Calculated properties

* W₂C (P3̄1m), Nb solute, chemical potentials bounded by the elemental phases or spontaneous vacancy formation, competing compounds not considered: RPBE on r2SCAN geometries (remark: not checked against measurements) equilibrium activation energy of diffusion as an interstitial, from its most stable site (W-rich) 7.97 eV, equilibrium activation energy of diffusion as an interstitial, from its most stable site (C-rich) 8.02 eV
* L12 ScIr₃ (Pm3̄m): r2SCAN + Boltzmann transport (remark: this method missed its lab check) phonon-limited resistivity at 295 K 21.3 μΩ cm, phonon-limited resistivity at 373 K 26.6 μΩ cm
* Mo₃Si (Pm3̄n), vacancy-mediated Y diffusion, on the Mo sublattice, in a pair with one Mo vacancy: r2SCAN (remark: not checked against measurements) solute-vacancy binding energy (positive if they attract) 1.79 eV
* homogeneous gas reaction RuH₂(PF₃)₄ + CH₃ → RuH(PF₃)₄ + CH₄ (abstraction route): PW6B95-D3(BJ)//ωB97X-D3(BJ) (remark: the same calculation in ωB97M-V missed its lab check on activation energies) activation enthalpy at 298 K (from separated reactants, doublet path) -4.6 kJ/mol
* tetragonal (P42/nmc) Hf₀.₅Zr₀.₅O₂ doped with Mg on 3.12% of the cation sites, with compensating vacancies on 1.56% and uncompensated vacancies on 1.56% of the O sites, 0 GPa, Zr₁₆Hf₁₅MgO₆₂ quasirandom supercell, single configuration: r2SCAN+rVV10 (remark: the atoms moved further after the cell was relaxed, which leaves some stress) effective coordination number of Mg 5.1, mean bond length of Mg 2.102 Å, effective coordination number of Hf 6.5, mean bond length of Hf 2.126 Å, effective coordination number of Zr 6.5, mean bond length of Zr 2.153 Å
* bilayer of SnSSe (S-Sn-Se from the bottom) on SnSSe (Se-Sn-S from the bottom) in AcB AcB stacking, atomic planes listed from the bottom, A/B/C for anions and a/b/c for cations: optB86b-vdW (remark: not checked against measurements) interlayer shear mode of rigid layers 21.1 cm-1, interlayer breathing mode of rigid layers 28.4 cm-1
* pseudomorphic Si0.5Ge0.5 on Si(001), Si atom (bonded to 2 Si at 2.36 Å and 1 Ge at 2.48 Å; 2.1 Å from the defect's centre; 6.0 Å into the Si0.5Ge0.5 from the interface) at a Ge vacancy (charge -2; 4.9 Å into the Si0.5Ge0.5 from the interface) in a stack: PBEsol ΔSCF on HSE06 geometries (remark: atoms' shifts narrowly missed their lab check; one small model of the interface; the frozen core made Si's shifts 12% too large in test molecules) core-level Si 2p binding-energy shift (relative to the mean line inside the Si0.5Ge0.5 without the defect) -0.66 eV, initial-state part of the Si 2p shift (relative to the mean line inside the Si0.5Ge0.5 without the defect) -0.46 eV, final-state (screening) part of the Si 2p shift (relative to the mean line inside the Si0.5Ge0.5 without the defect) -0.20 eV
* HfO₂ (Pca2₁), defect pair of substitutional Y on the Hf site and substitutional Ta on the Hf site, ground-state configuration in each charge state: r2SCAN (remark: not checked against measurements) relaxation volume (charge 0) 3.9 Å³, slope of the formation energy with tensile biaxial strain in the (001) plane (charge 0) -74 meV/%, slope of the formation energy with tensile strain under uniaxial stress along [100] (charge 0) -25 meV/%
* gas-phase dissociative ionization e⁻ + PtCl2(PMe3) → PtCl2 + PMe3⁺ + 2 e⁻: B2GP-PLYP-D3(BJ)//ωB97X-D3(BJ) (remark: not checked against measurements) thermochemical threshold energy at 0 K 11.08 eV
* amorphous indium gallium zinc oxide with an atomic ratio of In:Ga:Zn = 2:1:3, O atom (bonded to 2 In and 2 Zn; 2.88 Å from the defect) at interstitial H (charge +1; as a hydroxyl; nearest metals In at 2.7 Å, In at 2.8 Å, Zn at 2.8 Å, Zn at 2.8 Å and Ga at 3.1 Å): r2SCAN (remark: not checked against measurements; a learned potential made the glass; includes a lasting rearrangement of the glass; without the cell's charged background, about 0.2 eV higher per unit of positive charge; with the core hole its sign may differ) initial-state O 1s binding-energy shift (relative to its element's mean in the defect-free film) 0.08 eV, initial-state O 1s binding-energy shift (relative to the same atom without the defect) 0.08 eV
* Si on Hf's site near the interface of monoclinic HfO2(001) on amorphous SiO2, depth 3.9 Å into m-HfO₂ measured from interface 1, 7 O neighbours: HSE06 (remark: one site in one model; a metastable level; includes a wider rearrangement of the stack; this method missed its lab check) transition level above valence band of monoclinic HfO2 (+1/0) 1.43 eV, transition level below conduction band of monoclinic HfO2 (+1/0) 4.25 eV, transition level above valence band of amorphous SiO2 (+1/0) 1.99 eV, transition level below conduction band of amorphous SiO2 (+1/0) 5.49 eV
* TaSi₂ (P6₂22), interstitial O (Oᵢ) diffusion, fastest diffusion direction, in the (001) plane, p(H₂O) = p(H₂) = 1 bar, assuming a dilute solution and no compound formation: PBEsol + harmonic transition-state theory on rescaled r2SCAN geometries and vibrations (remark: not checked against measurements; reaching this path from the most stable site may cost more) log10 of the permeability in atoms/(m s) (100 °C) -18.5, log10 of the permeability in atoms/(m s) (400 °C) -1.2, log10 of the permeability in atoms/(m s) (800 °C) 6.9